DFT results

With PET-OMat, by classical dynamics, we obtain for Sr₄Mn₄O₁₁ in Amm2, No. 38 (element: O, temperature: 1200, vacancies: 2) a log10 O self-diffusivity (or upper limit) in MD simulations with a universal machine-learned force field at T = 1200 K and 2% O-site vacancy concentration of -6.97 cm²/s, a log₁₀ O-ion conductivity (or upper bound) at 1200 K with 2% O vacancies from MD with a universal interatomic potential of -1.40 S/cm and an activation energy for O diffusion with 2% O vacancies from MD with a universal potential of 1.04 eV.